According to r2SCAN+SOC, the (110) Sc2Au3Ag surface (space group P4mm) (9.9 Å thin film) (remark: doubtful: it includes the strain energy of another functional's geometry) has a surface formation energy of 1.2 J/m2.
At the r2SCAN level, Zr6NiGe2 (space group P-62m) shows a volume of 20 Å^3/atom.
At the MGGAC level, Br substituting for O (site 2 of 4) in SrTa2O6 (space group Pnma) (1 in 24) shows a M_tot per cell of 0.921 μB and a largest atomic spin magnetic moment of 0.260 μB.
According to optB86b-vdW, the (0001) TaZn3 surface (space group P63/mmc) (20.0 Å thin film) has a WF of 4.4 eV.
According to r2SCAN, IrRh2Ni2Al5 (space group R3m) has a N(E) within ~0.4 eV of E_F of 0.401 states/eV per atom.
According to PET-OMat-S (machine-learned potential), a neutral Ni vacancy in MoNi3 (space group Pm-3n) (32-atom cell, Ni-rich) has a formation enthalpy of 1.6 eV.
At the PBEsol level, layered perovskite Rb2NiF4 shows a unit-cell edge length a of 4.061 angstrom and a unit-cell parameter c of 13.60 angstrom. In the lab, it shows a = 4.087, c = 13.71 Å (tetragonal, X-ray powder diffraction).
According to HSE06, the point defect V(O)^{0} (site 2 of 6) in Cd3B2O6 (space group P-1) (44-site supercell) has a calculated largest E_g near the Fermi energy of 2.665 eV and a calculated energy gap between occupied and unoccupied states of 2.665 eV.
According to AM05, the point defect Ir(Ru) in MgSc3Ru2 (space group P4/mmm) (1 of 8 replaced) has a N(E) within ~0.4 eV of E_F of 0.537 states/eV per atom.
At the HSEsol level, ordered Mg0.25Zn0.5Hg0.25Se0.25Te0.75 (space group Pm) (remark: doubtful) shows a hole eff. mass (directional harmonic avg.) of 0.428 m_e.
According to r2SCAN, the (100) surface of H2MnOCl2 (space group Pnma) (4.4 Å film) has a net magnetic moment μ of 0.8 Bohr magnetons per atom.
According to r2SCAN, Pb substituting for Si in Mg2LaSi2 (space group P4/mmm) (1 in 16) has a unit-cell edge length a of 4.337 angstrom, a unit-cell parameter c of 5.877 angstrom, a mean separation between the doped site and its nearest neighbour (NN) of 2.568 angstrom and a change in cell volume per atom of 1.792 %.
At the PBEsol level, the (10-10) Ni2Cu3Al3 surface (space group P-62m) (5.6 Å thin film) shows a surface formation energy of 2.1 J/m2.
At the HISS level, the point defect Sn(Ti) in Ti2VO5 (space group C2/c) (1 of 8 replaced) shows a calculated largest E_g near the Fermi energy of 1.029 eV, a calculated energy gap between occupied and unoccupied states of 1.029 eV, a M_tot per cell of 12 μB and a largest atomic spin magnetic moment of 2.240 μB.
At the TM level, Ba6NiCu (space group P-31c) shows a N(E) within ~0.4 eV of E_F of 1.020 states/eV per atom.
According to r2SCAN, Pt2CuIn (space group P4/mmm) (remark: doubtful: two programs disagree under PBEsol) has a ρ of 15.26 g/cc.
According to HSE06, the (100) surface of TiTaSi (space group P4/nmm) (10.7 Å film) (remark: doubtful: it includes the strain energy of another functional's geometry) has a surface formation energy of 2.6 J/m2.
According to r2SCAN+SOC, the (11-20) MgLaCu2Ga2 surface (space group P-3m1) (8.5 Å thin film) (remark: doubtful: it includes the strain energy of another functional's geometry) has a surface formation energy of 1.2 J/m2.
According to r2SCAN, the point defect Sn(V) in γ-VH2 (space group Fm-3m) (1 of 16 replaced) (remark: doubtful: the result may have an error that comes from the set-up or the analysis) has a largest atomic spin magnetic moment of 1.495 μB.
According to vdW-DF3-opt2, the point defect O(N) (site 7 of 7) in Y3Sc4N7 (space group I4mm) (O doping level: 7.14%) has a calculated energy gap between occupied and unoccupied states of 0.000 eV.
At the PBEsol level, the point defect Si(N) (next to 2 Ga and 4 Sc) in ordered Sc0.75Ga0.25N (space group Cmmm) (Si doping level: 6.25%) shows a calculated energy gap between occupied and unoccupied states of 0.000 eV.
At the TASK level, a sheet of PdBr3 (space group C2/m) (3 layers) shows a WF of 6.0 eV.
At the r2SCAN level, TaSi6C7 (space group R3m) (remark: doubtful: the average over energy may be far from the value at the Fermi level itself, and can even change the other way) shows a N(E) within ~0.4 eV of E_F of 0.136 states/eV per atom.
According to PBEsol, the (010) surface of GaAl4P4As (space group Cm) (3.9 Å film) has an ionization potential of 5.9 eV.